First-principles data

Formula & Space group & Case & Method & Remark & Result \\
\hline
tantalum nitride & P$\bar{6}$2m, hexagonal & ε phase, uniaxial tension along [10$\bar{1}$0], other stresses relaxed & r2SCAN & - & relative change in volume ΔV/V$_0$ under 15% tensile strain 6.9 %; relative change in volume ΔV/V$_0$ under 17.5% tensile strain 7.7 %; relative change in volume ΔV/V$_0$ under 20% tensile strain 8.0 %; relative change in volume ΔV/V$_0$ under 22.5% tensile strain 7.8 %; relative change in volume ΔV/V$_0$ under 25% tensile strain 5.0 % \\
aluminum arsenide & F$\bar{4}$3m, cubic & shear plane (001), shear direction [110], remaining stresses zero & r2SCAN & - & volumetric strain at a shear strain of 21% -0.1 %; volumetric strain at a shear strain of 24.5% -0.2 %; volumetric strain at a shear strain of 28% -0.1 %; volumetric strain at a shear strain of 31.5% 0.0 %; volumetric strain at a shear strain of 35% 0.2 %; volumetric strain at a shear strain of 38.5% 2.4 % \\
zirconium nitride & Fm$\bar{3}$m, cubic & uniaxial tension along [111] superimposed on a constant hydrostatic tensile stress of 2 GPa, other stress components relaxed, stress and strain relative to the hydrostatic state & r2SCAN & past the first instability in r2SCAN & relative change in volume ΔV/V$_0$ under 35% tensile strain 24.6 %; relative change in volume ΔV/V$_0$ under 37.5% tensile strain 27.1 %; relative change in volume ΔV/V$_0$ under 40% tensile strain 29.7 %; relative change in volume ΔV/V$_0$ under 42.5% tensile strain 31.8 %; relative change in volume ΔV/V$_0$ under 45% tensile strain 34.1 %; relative change in volume ΔV/V$_0$ under 47.5% tensile strain 36.0 % \\
GaSb & F-43m & in shear on (111) along [11-2], other stresses relaxed & r2SCAN & - & volumetric strain at a shear strain of 21% -0.8 %; volumetric strain at a shear strain of 24.5% -1.3 %; volumetric strain at a shear strain of 28% -1.8 %; volumetric strain at a shear strain of 31.5% -2.5 %; volumetric strain at a shear strain of 35% -3.3 % \\
dititanium nitride & P4$_2$/mnm, tetragonal & anti-rutile-type structure, in tension along [001], other stresses relaxed & r2SCAN & - & relative change in volume ΔV/V$_0$ under 30% tensile strain 15.5 %; relative change in volume ΔV/V$_0$ under 32.5% tensile strain 16.6 %; relative change in volume ΔV/V$_0$ under 35% tensile strain 17.8 % \\
ZrC & Fm-3m & in tension along [100], other stresses relaxed & r2SCAN & - & relative change in volume ΔV/V$_0$ under 1% tensile strain 0.6 %; relative change in volume ΔV/V$_0$ under 2.5% tensile strain 1.6 %; relative change in volume ΔV/V$_0$ under 5% tensile strain 3.2 %; relative change in volume ΔV/V$_0$ under 7.5% tensile strain 4.9 % \\
indium arsenide & F$\bar{4}$3m, cubic & shear plane (110), shear direction [1$\bar{1}$0], remaining stresses zero & r2SCAN & - & volumetric strain at a shear strain of 1.4% 0.0 %; volumetric strain at a shear strain of 3.5% 0.0 %; volumetric strain at a shear strain of 7% -0.1 %; volumetric strain at a shear strain of 10.5% -0.3 %; volumetric strain at a shear strain of 14% -0.5 %; volumetric strain at a shear strain of 17.5% -0.9 % \\
indium antimonide & F$\bar{4}$3m, cubic & shear plane (111), shear direction [1$\bar{1}$0], remaining stresses zero & r2SCAN & - & volumetric strain at a shear strain of 21% -1.2 %; volumetric strain at a shear strain of 24.5% -1.7 %; volumetric strain at a shear strain of 28% -2.4 %; volumetric strain at a shear strain of 31.5% -3.4 %; volumetric strain at a shear strain of 35% -4.6 % \\
platinum dialuminide & Fm$\bar{3}$m, cubic & fluorite-type structure, at 8 GPa hydrostatic pressure, shear on (001) along [110] with other stresses relaxed, stress and strain relative to the pressurized state & r2SCAN & past the first instability in r2SCAN & volumetric strain at a shear strain of 10.5% -0.2 %; volumetric strain at a shear strain of 14% -0.4 %; volumetric strain at a shear strain of 17.5% -0.8 %; volumetric strain at a shear strain of 21% -1.3 %; volumetric strain at a shear strain of 24.5% -2.0 %; volumetric strain at a shear strain of 28% -3.0 % \\
nickel trialuminide & Pnma, orthorhombic & Fe3C-type structure (c < a < b), uniaxial tension along [001] & r2SCAN & - & relative change in volume ΔV/V$_0$ under 1% tensile strain 0.5 %; relative change in volume ΔV/V$_0$ under 2.5% tensile strain 1.1 %; relative change in volume ΔV/V$_0$ under 5% tensile strain 2.3 %; relative change in volume ΔV/V$_0$ under 7.5% tensile strain 3.5 %; relative change in volume ΔV/V$_0$ under 10% tensile strain 4.4 %; relative change in volume ΔV/V$_0$ under 12.5% tensile strain 5.5 % \\
TiN & Fm-3m & ordered alloy with Ta on 1 of 8 Ti sites, neutral Ti7TaN8 cell of symmetry Fm-3m, in tension along [100], other stresses relaxed & r2SCAN & - & relative change in volume ΔV/V$_0$ under 1% tensile strain 0.6 %; relative change in volume ΔV/V$_0$ under 2.5% tensile strain 1.6 %; relative change in volume ΔV/V$_0$ under 5% tensile strain 3.3 %; relative change in volume ΔV/V$_0$ under 7.5% tensile strain 5.1 %; relative change in volume ΔV/V$_0$ under 10% tensile strain 6.8 %; relative change in volume ΔV/V$_0$ under 12.5% tensile strain 8.5 % \\
barium fluoride & Fm$\bar{3}$m, cubic & cubic fluorite, shear plane (001), shear direction [100], all other σ$_{ij}$ = 0 & r2SCAN & - & volumetric strain at a shear strain of 21% 0.3 %; volumetric strain at a shear strain of 24.5% 0.4 %; volumetric strain at a shear strain of 28% 0.4 % \\
tantalum trialuminide & I4/mmm, tetragonal & D0₂₂, shear (110)/[1$\bar{1}$1], all other stress components relaxed & r2SCAN & - & volumetric strain at a shear strain of 1.4% 0.0 %; volumetric strain at a shear strain of 3.5% 0.1 %; volumetric strain at a shear strain of 7% 0.3 %; volumetric strain at a shear strain of 10.5% 0.7 %; volumetric strain at a shear strain of 14% 1.2 %; volumetric strain at a shear strain of 17.5% 1.9 % \\
pentamolybdenum trisilicide & I4/mcm, tetragonal & W$_5$Si$_3$-type, (110)[1$\bar{1}$1] shear, other stress components relaxed & r2SCAN & - & volumetric strain at a shear strain of 21% 2.7 %; volumetric strain at a shear strain of 24.5% 3.6 %; volumetric strain at a shear strain of 26.2% 4.0 % \\
pentatungsten trisilicide & I4/mcm, tetragonal & structure type W$_5$Si$_3$, tensile axis ∥ [001], other σ$_{ij}$ = 0 & r2SCAN & past the first instability in r2SCAN & relative change in volume ΔV/V$_0$ under 22.5% tensile strain 12.0 %; relative change in volume ΔV/V$_0$ under 25% tensile strain 13.5 %; relative change in volume ΔV/V$_0$ under 27.5% tensile strain 15.0 %; relative change in volume ΔV/V$_0$ under 30% tensile strain 16.5 %; relative change in volume ΔV/V$_0$ under 32.5% tensile strain 18.1 %; relative change in volume ΔV/V$_0$ under 35% tensile strain 19.7 % \\
Rh$_2$Si & Pnma, orthorhombic & structure type Co$_2$Si, b < a < c, shear plane (010), shear direction [001], all other σ$_{ij}$ = 0 & r2SCAN & - & volumetric strain at a shear strain of 1.4% 0.0 %; volumetric strain at a shear strain of 3.5% 0.1 %; volumetric strain at a shear strain of 7% 0.4 %; volumetric strain at a shear strain of 10.5% 1.0 %; volumetric strain at a shear strain of 12.2% 1.4 %; volumetric strain at a shear strain of 14% 1.9 % \\